First-principles data

Formula  Space group  Method  Result
TaMo3Ir2Co2  Fmm2  HSE12s  volume per atom 14 Å³/atom
AlGa5N5As  P3m1  hybrid DFT (HSE06)  DOS near E_F (about ±0.4 eV) 0.050 states/eV per atom